Calculated properties

## Ga2AlN3 (F222)
PBEsol results
energy relative to the C2221 order: 0.865 meV/atom